compound, space group, system, functional, remark, result
NbTaC, P3m1, "(11-20) surface plane, slab thickness = 6.2 Å", PBEsol, -, DOS within ~0.2 eV of E_F 0.937 states/eV per atom
CoTi2Ge2, P4/mbm, "(100) surface, 6.1 Å film", PBEsol, -, DOS within ~0.2 eV of E_F 1.091 states/eV per atom
SnTe, P6_3/mmc, "(10-10) surface plane, slab thickness = 11.2 Å", r2SCAN, doubtful: this method may have relaxed the cell to another structure than the given one, DOS within ~0.2 eV of E_F 0.185 states/eV per atom
Rh4CoAl5, P4/mmm, "(110) surface, 8.3 Å film", HISS, -, DOS within ~0.2 eV of E_F 0.240 states/eV per atom; spin polarization P close to the Fermi level -1.18 %; highest spin moment of any atom 1.695 μB
YbIr, -, "(110) film, about 12 Å thick, with Pd for the outermost Ir", MS-B86bl, -, DOS within ~0.2 eV of E_F 0.473 states/eV per atom
ZnTi8Sb2, C2/m, "(100) surface plane, slab thickness = 13.5 Å", r2SCAN+rVV10, -, DOS within ~0.2 eV of E_F 1.119 states/eV per atom
Mo2WSi6, Fmmm, "(001) surface plane, slab thickness = 13.6 Å", HSE12+SOC, -, DOS within ~0.2 eV of E_F 0.150 states/eV per atom
Mo2NbSe4Te2, Cm, "freestanding sheet, 2 monolayers", r2SCAN, -, DOS within ~0.2 eV of E_F 0.566 states/eV per atom
Au5Pd4, I4/mmm, "(100) surface plane, slab thickness = 4.3 Å", PBEsol, doubtful, DOS within ~0.2 eV of E_F 1.003 states/eV per atom
LaIr4Ge6, -, "(001) film, about 9 Å thick (on the ordered crystal's own axes)", r2SCAN, -, DOS within ~0.2 eV of E_F 0.394 states/eV per atom
Ni2PdSi4, R-3m, "(11-20) surface plane, slab thickness = 9.1 Å", N12, -, DOS within ~0.2 eV of E_F 0.331 states/eV per atom
TiV2Mn, Immm, "(100) surface, 5.8 Å film", PBEsol, -, DOS within ~0.2 eV of E_F 1.189 states/eV per atom; spin polarization P close to the Fermi level 20.13 %; highest spin moment of any atom 3.199 μB
Zn2Rh2Sr, I4/mmm, "(100) surface plane, slab thickness = 4.3 Å", r2SCAN, -, DOS within ~0.2 eV of E_F 0.625 states/eV per atom
Nb2VWC3, R3m, -, optB88-vdW, -, DOS within ~0.2 eV of E_F 0.356 states/eV per atom
In5Nb2, -, "thin film exposing the (100) face, thickness t ≈ 10 Å", HSEsol, -, DOS within ~0.2 eV of E_F 0.642 states/eV per atom
Ni6Pd2N, -, "thin film exposing the (111) face, ~8 Å thick, indexed on the ordered crystal's axes, outermost Ni replaced by Co", r2SCAN, -, DOS within ~0.2 eV of E_F 0.940 states/eV per atom; spin polarization P close to the Fermi level -54.39 %; highest spin moment of any atom 1.912 μB